First-principles data

RbYS2 (R-3m), Rb on Y's site; r2SCAN+rVV10 with HSE06 band edges (remark: further charges may be stable); ZPL (e⁻ capture at q = -1) 2.20 eV; lattice relaxation energy for electron capture by the -1 charge state 0.54 eV; mean phonon energy ħω for electron capture at q = -1 24 meV; lower-bound Huang-Rhys factor for capture of an electron by the defect with charge -1 22.1; classical electron capture barrier for charge state -1 1.27 eV; Eem (radiative e⁻ capture, initial charge -1) 1.66 eV
CuGaTeS (Cc, No. 9), fluorine-for-sulfur substitution (F_S), at the allowed chemical potentials that minimize its formation energy; r2SCAN with HSE06 band edges; defect formation energy E^f for a mid-gap Fermi level 1.71 eV
Ge(SeO3)2 (Pa-3), S on O's site; HSE (remark: further charges may be stable); (-/2-) charge transition level above the VBM 4.89 eV; (-/2-) charge transition level below the CBM 0.20 eV
Ba2YGaTe5 (Cmc21, No. 36), yttrium-on-gallium antisite defect (Y_Ga), at the allowed chemical potentials that minimize its formation energy; r2SCAN+rVV10 with HSE06 band edges; formation energy (charge 0, Fermi level at VBM) 0.45 eV; formation energy (charge -2, Fermi level at VBM) 3.39 eV
CaMg2As2 (P-3m1, No. 164), lithium-for-magnesium substitution (Li_Mg), at the allowed chemical potentials that minimize its formation energy; r2SCAN with HSE06 band edges; defect formation energy E^f for a mid-gap Fermi level -0.29 eV
Hf2TeS6 (C2/m, No. 12), chlorine-for-sulfur substitution (Cl_S), 4i site, fractional coordinates 0.49, 0, 0.74, growth regime where this defect forms most readily; r2SCAN+rVV10 with HSE06 band edges; formation energy (charge +1, Fermi level at VBM) -0.50 eV; formation energy (charge 0, Fermi level at VBM) 1.00 eV; formation energy (charge -1, Fermi level at VBM) 2.21 eV
Dy2ZnS4 (Pnma, No. 62), dysprosium vacancy (V_Dy), direct coordinates 0.23 0.25 0.49, Wyckoff symbol 4c; r2SCAN with HSE06 band edges (remark: 4f levels left out); (+/2-) charge transition level above the VBM 1.15 eV; (+/2-) charge transition level below the CBM 2.18 eV; (2-/3-) charge transition level above the VBM 1.38 eV; (2-/3-) charge transition level below the CBM 1.94 eV
Ni31Si12 (P321, No. 150), (10-10) surface plane, terminated by Ni over Ni2Si; r²SCAN; surface energy 2.22 J m⁻²